Compound	System	Functional	Average arsenic–oxo bond length [Å]	Average As–OH bond length [Å]	Mean number of H-bonds donated by the solute to the outer waters	⟨n$_{HB}$⟩ accepted from outer-shell waters
monoanion [AsO$_{2}$(OH)$_{2}$]⁻ in water solution	tetrahedral shape, 2S + 1 = 1	B3LYP-D4/C-PCM with 12 explicit outer waters	1.674	1.753	2	7